Ga replacing Al next to the N self-interstitial in AlN (charge +2, spin 1/2, about C1 symmetry, nucleus: Ga with 3 N at 1.86 to 1.87 Å, part of the defect, 2.44 Å from the atom with the most spin) was studied in DD-PBE0 on HSE06 geometries (remark: the isotropic part lacks core polarization), where its isotropic ⁶⁹Ga hyperfine coupling a equals 1.19 MHz and its axial ⁶⁹Ga hyperfine coupling b (A∥ = a + 2b) equals 0.25 MHz. Within HSE06 on r²SCAN geometries, an O atom (bonded to 1 Ga and 3 Zn; 3.56 Å from the defect) at interstitial H (charge +1; as a hydroxyl; nearest metals Zn at 2.3 Å, Zn at 2.3 Å, Zn at 2.4 Å, Zn at 2.6 Å and Zn at 2.9 Å) in amorphous gallium-zinc oxide (1:5 Ga:Zn) (remark: such values missed their lab check; a learned potential made the glass) is found to have a quadrupole coupling C_Q of ¹⁷O of -1.69 MHz. Zr replacing Hf in ferroelectric orthorhombic HfO2 (net magnetization 0 μB (q = 0), 1 μB (q = -1)) was studied in DD-r²SCAN (remark: such values missed their lab check), where its relaxation energy (charge 0, from the geometry of charge -1) equals 1.02 eV, its Huang Rhys factor (charge 0, from the geometry of charge -1) equals 21, its effective phonon energy (charge 0, along the 0/-1 configuration coordinate) equals 41 meV, its effective phonon energy (charge -1, along the 0/-1 configuration coordinate) equals 38 meV and its emission width at 0 K (hole capture at charge -1) equals 0.56 eV. a single Al adatom on Ag(111) under 3% of biaxial compression was studied in transition-state theory on PBEsol with r²SCAN+rVV10's prefactor (remark: not checked against measurements; the prefactor is assumed, and may be tenfold off), where its rate per path of exchange with a surface atom (25 °C) equals 1.8 s⁻¹, its rate per path of exchange with a surface atom (100 °C) equals 500 s⁻¹, its rate per path of exchange with a surface atom (250 °C) equals 300000 s⁻¹ and its rate per path of exchange with a surface atom (400 °C) equals 1e+07 s⁻¹. a vacuum-separated ZrO2 (-111) slab containing 3 cation layers and constructed from the monoclinic structure (space group P21/c) (H2O coverage of 4 per 44 Å² on each side) was studied in r²SCAN+rVV10 (remark: not checked against measurements; some molecules are loosely bound and turn easily; sensitive to the arrangement of H), where its magnitude of the difference between its faces' vacuum levels equals 0.05 eV and its change in ionisation energy from the bare film (from the bulk band edge, mean of both faces) equals -1.54 eV. the gas-phase protolysis NbH2Cl3 + H2 → NbH3Cl2 + HCl was studied in ωB97X-D3(BJ), where its Nb-H distance (new bond in the first product) equals 1.70 Å, its Nb-H Mayer bond order (new bond in the first product) equals 0.94, its Hirshfeld charge on the Nb in the first product equals 0.62 e, its H-Cl distance (new bond in the second product) equals 1.28 Å and its H-Cl Mayer bond order (new bond in the second product) equals 0.99. P-doped layered hexagonal GaN, held flat, with P on 4.17% of anion sites (unstrained Ga48P2N46 supercell) was studied in r²SCAN+rVV10 (remark: not checked against measurements), where its lattice constant a equals 3.320 Å and its lattice constant c equals 4.820 Å. Within HSE06, O replacing As next to Si replacing Ga in GaAs (charge -1, spin 1/2, about Cs symmetry, nucleus: O with 1 Si at 1.60 Å and 1 Ga at 1.95 Å, part of the defect, 2.95 Å from the atom with the most spin) (remark: this charge is never the stable one) is found to have a quadrupole coupling eQVzz/h of ¹⁷O of -6.32 MHz, a field-gradient asymmetry η of 0.20, a net spin on the atom (in its Voronoi cell) of 0.028 electrons and a net p spin on the atom (in its PAW sphere) of 0.012 electrons. Si replacing Ga next to a missing In atom in monoclinic ZnGaInO4 (space group P2/m) (cations ordered, In site, first shell of 6 O with mean distance 2.19 Å, m_tot = 2 μB at q = 0 and 1 μB at q = -1) was studied in HSE06 (remark: one charge is never the lowest (negative U); the same atoms are lower as another defect), where its transition level above valence band (0/-1) equals 1.01 eV and its transition level below conduction band (0/-1) equals 2.01 eV. the splitting of adsorbed SiBr2I into adsorbed SiBr2 and one iodine adatom on the silicon-terminated (210) face of HfSi (axis lengths b < c < a) was studied in RPBE//rev-vdW-DF2 (remark: not checked against measurements), where its reaction energy (each species adsorbed separately) equals -0.25 eV. As replacing Ge in triclinic ordered GeSe0.25S0.75 (space group P-1) (chemically ordered alloy, 2i lattice site, coordination shell of 2 S and 1 Se with mean radius 2.47 Å) was studied in DD-RSH-CAM, where its distance from the As atom to its nearest neighbour, S (charge +1) equals 2.28 Å, its displacement of the As atom from the lattice site (charge +1) equals 0.21 Å, its distance from the As atom to its nearest neighbour, S (charge -1) equals 2.32 Å and its displacement of the As atom from the lattice site (charge -1) equals 0.82 Å. The band of the antisymmetric C-H stretch of CH3 bonded to C (2 modes per cell) at the reacting site before the step Et* + H* → C2H6 (earlier: C2H6 dissociates at a bond to H) on bare Ru(0001) (1.0 nm² cell) was studied in PBEsol (remark: not checked against measurements), where its infrared intensity (per cell, field normal to the surface) equals 2.0 km/mol.